DFT results

Pt_3/β-Si3N4(10-10) with surface NH2 and NH densities of 4.5 and 4.5 nm⁻², respectively, lowest-energy isomer identified, without surface reaction by r2SCAN+rVV10 (remark: this method missed its lab check; may include a change of the surface itself) -> per-atom energy with the bulk metal as zero 2.13 eV, binding energy per atom relative to free atoms (positive = bound) 3.98 eV
amorphous InGaZnO4 surface model (OH coverage = 6.9 nm⁻²), band of the O-H stretch of OH bonded to Ga and In (one mode per cell) at the reacting site before the step O-H* + SiH3(NiPr2) → O-SiH3* + HNiPr2, computational cell 1.2 nm² in area by PBEsol (remark: such values missed their lab check in r2SCAN+rVV10; one small patch, and a learned potential made the glass) -> ω_harm 3670 cm-1
W [Im-3m], ordered alloy with Ge on 1 of 16 W sites, neutral W15Ge cell of symmetry Pm-3m, in tension along [100], other stresses relaxed by r2SCAN -> lateral strain normal to both the tensile axis and [010] at 1% elongation -0.3 %, lateral strain normal to both the tensile axis and [010] at 2.5% elongation -0.7 %, lateral strain normal to both the tensile axis and [010] at 5% elongation -1.5 %, lateral strain normal to both the tensile axis and [010] at 7.5% elongation -2.2 %, lateral strain normal to both the tensile axis and [010] at 10% elongation -3.0 %, lateral strain normal to both the tensile axis and [010] at 12.5% elongation -3.9 %
bare (111)-oriented copper surface, C atom (bonded to 2 H and 2 C) of intact adsorbed (3-aminopropyl)triethoxysilane, θ = 0.67 nm⁻² by r2SCAN ΔSCF on r2SCAN+rVV10 geometries (remark: not checked against measurements) -> core-level C 1s binding-energy shift (relative to C bonded to 2 H and 2 C in gaseous APTES, after adding the adsorbate-free surface's work function) -0.41 eV, initial-state part of the C 1s shift (relative to C bonded to 2 H and 2 C in gaseous APTES, after adding the adsorbate-free surface's work function) 1.55 eV, final-state (screening) part of the C 1s shift (relative to C bonded to 2 H and 2 C in gaseous APTES, after adding the adsorbate-free surface's work function) -1.96 eV
Ge- and Ti-codoped o-ZrO2 (Pca2₁), Ge at 6.25% and Ti at 6.25% of the cation sublattice, stress-free cell, one SQS of composition Zr28Ge2Ti2O64, uniform +P to -P reversal, polar ↔ spacer layers by PBEsol (remark: the same calculation in r2SCAN+rVV10 missed its lab check; the polar phase is strongly distorted; real films switch at far lower fields) -> intrinsic coercive field from the maximum slope of the switching path, forward 4.1 MV/cm, theoretical intrinsic coercivity from the steepest slope of the polarization-reversal path, backward 4.5 MV/cm
alpha-Al2O3 [R-3c], Ga on Al's site next to a vacancy of O, charge -1, spin 1/2, about C1 symmetry, nucleus: O with 4 Al at 1.85 to 2.02 Å, 2.96 Å from the atom with the most spin by HSE06 -> a_iso(¹⁷O) -43.1 MHz, ¹⁷O dipolar hyperfine coupling T (A∥ = a_iso + 2T) -5.78 MHz, ¹⁷O NQCC 2.75 MHz, asymmetry parameter of the electric-field-gradient (EFG) tensor 0.41, N↑ − N↓ in the atom's Voronoi cell 0.045 electrons, s-orbital spin population in the atom's PAW sphere 0.005 electrons
O interstitial in an amorphous Ga-Zn mixed oxide (Ga:Zn = 1:2 by moles of metal), at a site where it rests at charge 0 as a peroxide ion, with O bonded to Ga at 1.97 Å, Zn at 2.29 Å, and O bonded to Zn at 2.05 Å, Ga at 2.11 Å, Zn at 2.21 Å by HSE06 (relaxed in HSE06) (remark: a learned potential made the glass; not checked against measurements, and a related check on crystals missed; one site in one model) -> transition level ε(0/−) measured down from the CBM 0.78 eV, transition level ε(−/2−) measured down from the CBM 1.46 eV, transition level ε(0/2−) measured from the VBM 1.70 eV, transition level ε(0/−) measured from the VBM 2.03 eV, transition level ε(−/2−) measured from the VBM 1.36 eV
clean, distorted cubic TaN(100) surface, I atom (bonded to 2 Ta of the surface) of reacted HI (split into I (on Ta) and H (on Ta)), θ = 0.65 nm⁻² by PBEsol ΔSCF on r2SCAN+rVV10 geometries (remark: its lab check passed, but had no case like this; the thin slab distorts; the surface is metastable, as it has a lower form; the slab is probably too thin, so it may be 0.4 eV off; other products may be lower) -> BE(I 3d5/2) relative to the Fermi edge with single-line experimental calibration 619.81 eV
wurtzite aluminum nitride [P63mc, hexagonal], Y–Y complex (Y(Al)–Y(Al)), charge -1, spin 1/2, about Cs symmetry, nucleus: Al with 4 N at 1.86 to 1.94 Å, 3.08 Å from the atom with the most spin by r2SCAN on HSE06 geometries (remark: the isotropic part lacks core polarization) -> ²⁷Al isotropic hyperfine coupling constant 35.9 MHz, ²⁷Al anisotropic hyperfine constant b (A∥ = a + 2b) 9.01 MHz
bare monoclinic HfO2(-111), surface Hf atom (bonded to 6 O, and to O of the adsorbate; 0.8 Å below the adsorbate-free surface's top heavy atom) beside adsorbed atomic O, coverage 0.76 per nm² by PBEsol ΔSCF on r2SCAN+rVV10 geometries (remark: its lab check passed, but had no case like this; less sure for a transition metal in a compound) -> Hf 4f7/2 binding energy shift relative to the substrate peak -0.08 eV
α-cristobalite SiO2(101) with 4.9 single silanols per nm², band of the Si-O stretch of OH bonded to Ga and Si (one mode per cell) at the reacting site after the step O-H* + GaMe3 → O-GaMe2* + CH4, 1.6 nm² cell by rev-vdW-DF2 (remark: the product may have lower forms) -> mean length of the bonds involved in the stretch 1.674 Å
HCl-modified H-Si(110) (originally one H on each top Si, 0.8 HCl/nm² added), recoil ejection of SiCl from the surface, single 10.49 eV recoil event, entire SiCl fragment knocked perpendicularly away from the surface, initially held by 3 Si–Si bonds with its Si atom 2.59 Å lower than the highest atom, lateral cell area 1.25 nm², 0 K by r2SCAN molecular dynamics -> kinetic energy of SiCl along the surface normal at t = 120.4 fs 0.31 eV, kinetic energy of SiCl along the surface normal at t = 182 fs 0.15 eV
a shorted capacitor of polar (Pca21) Hf0.5Zr0.5O2 (111) between Pt(111) electrodes, 6 cation planes thick, ordered alloy, fcc Pt strained to fit the film, abrupt single-domain model, polarization counted from cubic fluorite, with Nb in place of all the outermost cations and 1/2 O added for each outermost cation at its top interface, polarized away from the top interface by HSE06 band edges on the r2SCAN+rVV10 line-up (remark: this method missed its lab check; an electrode reconstructed) -> φBn at the interface where P points from the electrode into the film 2.34 eV, n-type SBH (polarization into the interface) 2.84 eV, p-type Schottky barrier with polarisation pointing away from the interface 3.37 eV, p-type Schottky barrier with polarisation pointing towards the interface 2.88 eV
amorphous GaZnO_x (Ga/Zn = 2/1), Ga atom (bonded to 4 O; 3.62 Å from the defect) at an O vacancy (charge 0; the missing O was bonded to 2 Ga and 1 Zn; nearest metals Ga at 1.5 Å, Ga at 1.7 Å, Zn at 2.6 Å, Zn at 3.2 Å and Ga at 3.6 Å) by r2SCAN (remark: not checked against measurements; a learned potential made the glass; with the core hole its sign may differ) -> Ga 1s binding energy shift in the initial-state approximation, relative to the Ga mean in the pristine film -0.20 eV, initial-state chemical shift of the Ga 1s XPS binding energy from the same atom's defect-free value -0.01 eV
baddeleyite (zirconia), Nb–C complex (Nb(Zr)–C(O)), charge -2, spin 1/2, on the O site with 4 Zr at a mean 2.21 Å, about C1 symmetry, nucleus: Nb with 1 C at 2.02 Å and 6 O at 2.10 to 2.33 Å, part of the defect and with the most spin by r2SCAN on HSE06 geometries (remark: transition-metal guests' couplings missed their lab check; the orbital term is left out, and may be large; in a test radical the isotropic part was over 25% off the all-electron value) -> axial part (A∥ − A_iso)/2 of the niobium-93 hyperfine tensor -75.4 MHz
gas-phase ligand transfer Mo(N(CH3)2)4 + Si2H6 -> MoH(N(CH3)2)3 + CH3N(CH3)SiH2SiH3 by ωB97M-V//ωB97X-D3(BJ) (remark: not checked against measurements; the saddle lies below the separated products) -> enthalpic barrier at 298 K from infinitely separated reactants along the singlet reaction path 15.6 kJ/mol